Calculated properties

Within CHGNet 0.3.0 (machine-learned potential), Sb3Al2N2P3 (space group R3m) (at 2.5 GPa) is found to have a volume of 19.3 Å³ per atom.